First-principles data

monoclinic W2NbTaC4 in #10, +0.5% isotropic strain within the (100) plane by DFT-PBE -> near-Fermi-level density of states (DOS, window half-width ≈ 0.2 eV) 0.418 states/eV per atom, strain energy 0.914 meV atom⁻¹, direction-averaged in-plane stress σ_ip (positive for tension) 2.801 GPa